DFT results

Within rev-vdW-DF2, atomic H on the N-terminated ε-TaN(10-11) surface (the most weakly bound atom of an adsorbed layer of 9.5 H atoms/nm² (8 per cell), with the others left on the surface, most stable site) is found to have a ν_min(H) (lowest of 3 modes, fixed host) of 696 cm⁻¹, a frequency ν of the second stiffest of the three localized H modes with the host held fixed of 774 cm⁻¹ and a frequency ν of the stiffest of the three localized H modes with the host held fixed of 3266 cm⁻¹.